| crystal | case | theory | remark | result |
|---|---|---|---|---|
| bare (111) face of copper | reaction [C2H3O2]* + Ru(PhEt)(Et-chd) → [C2H3O2]Ru(PhEt)* + Et-chd (Ru(PhEt)(Et-chd) = (1-ethyl-1,4-cyclohexadiene)(ethylbenzene)ruthenium) at a full inhibitor layer of acetic acid (bound by AcOH → C2H3O2* + ½ H2; 6.7 per nm²), less one molecule per cell,, surface cell area 1.48 nm² | r2SCAN+rVV10 | not checked against measurements | reaction energy from the separated reactants to the separated products 1.60 eV |
| a-HfO2 slab with 6.7 surface OH per nm² | reaction C11H19O2* + H2O → Hthd + OH* at a full inhibitor layer of 2,2,6,6-tetramethyl-3,5-heptanedione (enol) (bound by Hthd + OH* → C11H19O2* + H2O; 1.7 per nm²), surface cell area 1.19 nm² | r2SCAN+rVV10 | this method missed its lab check on layers' densities and losses; one patch of a glass that a learned potential made | reaction energy to the adsorbed products, relative to the separated reactants 0.65 eV; reaction energy from the separated reactants to the separated products 1.14 eV; desorption energy of the gaseous by-product 0.50 eV |
| a-SiO2 slab with 4.1 surface OH per nm² | reaction Ru(tmm)(CO)3 → Ru(tmm)(CO)2* + CO (Ru(tmm)(CO)3 = tricarbonyl(trimethylenemethane)ruthenium) at a full inhibitor layer of (dimethylamino)dimethyl(octyl)silane (bound by SiMe2(nOct)(NMe2) + H* → SiC10H23* + C2H7N; 2.8 per nm²), less one molecule per cell,, surface cell area 1.45 nm² | HSE06-D3(BJ)//r2SCAN+rVV10 | not checked against measurements; one patch of a glass that a learned potential made; the reference layer relaxed to a lower form; the slab has a lower form | reaction energy to the adsorbed products, relative to the separated reactants 0.87 eV |
| TiN(111), with a full layer of O in the places of the next N, and H on one O in three, carrying the product of Ru(chd)(CO)3 → Ru(chd)(CO)2* + CO | reaction Ru(chd)(CO)2* + H2 → RuH(CO)2(chd·H)* (and then RuC8H10O2 leaves to the gas), surface cell area 0.93 nm² | optB88-vdW//r2SCAN+rVV10 | not checked against measurements | reaction energy to the adsorbed products, relative to the separated reactants -0.35 eV; reaction energy from the separated reactants to the separated products 0.69 eV; desorption energy of the gaseous by-product 1.05 eV |